Calculated properties

With r2SCANh, we obtain for Mg15CdGa8P8N32 (P1) an E$_{form}$ of -0.9 eV per atom.